ωB97M-V/SMD//B3LYP-D4 predicts that the aqueous cleavage of the Si-Cl bond of Si(OSiH3)2(OH)-Cl (a cluster model of SiO2 with leftover Cl) by water (helped by HF) (with 3 extra explicit water molecules and 1 M etchant, via an associative route) (remark: this method missed its lab check) has a Gibbs free energy of the reactant complex relative to the separated reactants at 25 °C of 27.4 kJ mol⁻¹, a G(TS1) − G(separated reactants) for Si–O bond formation with H transfer at 25 °C of 47.0 kJ mol⁻¹, a free energy of the adduct intermediate relative to the isolated reactants at 25 °C of 36.3 kJ mol⁻¹, a ΔG‡ of the second TS (Si–Cl scission with H transfer, 25 °C) measured from the separated reactants of 42.5 kJ mol⁻¹ and a Gibbs energy ΔG of the post-reactive complex relative to the reactants at infinite separation (25 °C) of -10.9 kJ mol⁻¹.

r2SCAN meta-GGA predicts that the O-site F dopant in amorphous InGaZnO (In/Ga/Zn = 2/1/2) (on O site, pre-defect bond distances to Zn/In/In = 1.97/2.04/2.09 Å) (remark: a learned potential made the glass; not checked against measurements; one site in one model) has a V_O filling energy per ½F₂ (charge 0 vacant, +1 occupied, ε_F at the CBM, negative if energy is released) of -5.09 eV and a V_O filling energy per ½F₂ (charge +2 vacant, +1 occupied, ε_F at the CBM, negative if energy is released) of -5.03 eV.

scalar-relativistic MP2 gives a free pair of neutral chromium and xenon atoms (lowest electronic state found, head-on collision, vs. center-of-mass energy) (remark: not checked against measurements) a minimum approach distance at an energy of 1 eV of 2.357 angstrom, a minimum approach distance at an energy of 3 eV of 2.078 angstrom, a minimum approach distance at an energy of 30 eV of 1.450 angstrom, a minimum approach distance at an energy of 100 eV of 1.139 angstrom, a minimum approach distance at an energy of 300 eV of 0.874 angstrom and a minimum approach distance at an energy of 1000 eV of 0.619 angstrom.

harmonic transition-state theory on r²SCAN+rVV10//rev-vdW-DF2 gives the reaction Mo(N(CH3)2)4* → Mo(CH3NCH2)(N(CH3)2)3* + H* on Mo(110) precovered with 4.6 H per nm² (slab area 1.75 × 10⁻¹⁴ cm² per cell) (remark: the same calculation in rev-vdW-DF2 missed its lab check on clean surfaces' barriers; may be too fast, as any rise to the separated fragments isn't counted) a log10 k_f(200 °C) in s⁻¹ of 9.9, a log10 k_f(300 °C) in s⁻¹ of 10.4, a log10 k_f(400 °C) in s⁻¹ of 10.7 and a log10(s_r) at 300 °C, with s_r the reactive sticking coefficient without blocking by the layer of 0.0.

r2SCAN meta-GGA predicts that substitutional Ru on the Al site (Ru_Al) in α-alumina (total magnetic moment 2 μB for q = -3 and 1 μB for q = -4, metastable configuration at q = -3) (remark: one charge is never the lowest (negative U); an unsure charge correction; one vibration describes it poorly; from an extrapolated curve; such barriers missed their lab check, and real ones can be far lower) has a Marcus activation energy for electron capture by the defect in charge state -3 of 0.63 eV and a Marcus hole-capture barrier, q = -4 of 1.39 eV.

HSE06 on r²SCAN geometries gives one excess Tl atom in organosilicate low-k dielectric (SiCOH) with 1/4 of bridges as CH₂ (charge state 0, averaged over the lowest-energy site in each cell) (remark: not checked against measurements; the glass is a bond-switching model) an E_sol (ref. free Tl atom) of -0.15 eV.

r²SCAN+rVV10 predicts that a cell of 16 MgO formula units in the NaCl structure with 8 Be substituting for Mg (one SQS realization, zero-stress geometry, s.g. P1) (remark: not checked against measurements; the rock-salt cell is probably only metastable) has an effective coordination number of Mg of 5.4, a maximum magnesium offset with respect to its site in the ideal structure of 0.48 angstrom and a maximum oxygen offset with respect to its site in the ideal structure of 0.64 angstrom.

r²SCAN+rVV10//rev-vdW-DF2 gives the orthorhombic rhodium silicide (101) surface (space group Pnma) (outer planes as cut: Si/Si/Rh2/Rh2 at depths of 0.0/0.5/0.7/2.4 Å, axes: 5.6 × 3.1 × 6.4 Å) (remark: not checked against measurements) a WF of 5.10 eV.